Calculations on Y2Sc3AlN6 [Pmmm] with DFT-LDA (remark: doubtful: the gap is so narrow that the bands may be crossed or inverted) yield a calculated band gap of 0.12 eV.

With DFT (PBE), we obtain for the (100) surface of YCu2Ge2 [I4/mmm] (6.0 Å film) a calculated band gap of 0.00 eV.

With hybrid DFT (HSE06), we obtain for the (11-20) surface of CdHgSTe [P3m1] (8.7 Å film) a calculated band gap of 1.83 eV.

With DFT (r2SCAN), we obtain for α-zirconium monosilicide(001) [Pnma, no. 62] (thickness t = 5.3 Å) a calculated band gap of 0.00 eV. In the lab, bulk ZrSi (B27, Pnma) shows a band gap of 0 eV (metallic, no gap).